PBE gives the (100) surface of MnP-type ZrTe [Pnma] (3.7 Å film) a surface energy of 1.2 J/m².

PET-OMat-S (machine-learned potential) gives Fe3PtPd2 [P4/mmm, tetragonal] a lowest optical phonon at the zone centre (negative if imaginary) of 69.93 cm⁻¹.

When BAs (cubic, F-43m) is measured, the band gap is 2.1 eV (single crystal, (110) face, approximate, interior of cleaved surface, p-type, possible tip-induced band bending, scanning tunnelling spectroscopy). PBE predicts that a (110) slab of cubic boron arsenide (15.3 Å slab) has a computed band gap of 0.3 eV.

r2SCAN+D3(BJ) predicts that a substitutional indium impurity at the silicon site in beta-silicon carbide (1/16 substitution) (remark: doubtful: it includes the strain energy of another functional's geometry) has a substitution energy of 4.3 eV.